formula  space group  case  theory  result
pyrochlore La₂Hf₂O₇  Fd-3m, cubic  -  r2SCAN  r2SCAN Boltzmann-transport lattice thermal conductivity κl along the best-conducting direction at 300 K 2.92 W m⁻¹ K⁻¹; ratio of lattice thermal conductivity to coefficient of linear thermal expansion at 300 K (r2SCAN) 0.32 MW/m
Cs₃Rb₆Tl₃Re₁₂Te₂₉Se  R3, rhombohedral  -  r2SCAN+rVV10  volume 35.9 Å³ per atom
BaSr3SnS5  P1  -  r2SCAN+rVV10  computed band gap 2.11 eV
Cs₃Lu₂Ge₃TaTeO₁₆  Cm, monoclinic  -  r2SCANh  computed band gap 4.86 eV
Li₂Ti₅N₇  C2/m, monoclinic  -  r2SCAN  ρ_calc 4.49 g/cm³; energy above the lowest-energy combination of other phases -1 meV/atom; cohesive energy 5.98 eV atom⁻¹; DOS(EF) 0.19 per eV per atom
K3Bi3Ti4V2O18  P2  -  r2SCAN  volume 13.1 Å³ per atom
MgOs₂O₆  P4₂/mnm, tetragonal  temperature: 300, grain: 50  r2SCAN  r2SCAN BTE 4ph share of heat-carrying phonon scattering at T = 300 K 2.3 %; phonon mean-free-path at a normalised accumulated thermal conductivity of 0.5 at 300 K (Peierls–Boltzmann equation, r²SCAN) 93.6 nm; fraction of bulk lattice thermal conductivity retained at a grain size of 50 nm at 300 K (r2SCAN) 38 %
Fe₃Al₂Si₃  P-1, triclinic  (10-1)-oriented surface, spin-unpolarized  r2SCAN  surface energy σ 2.04 J/m2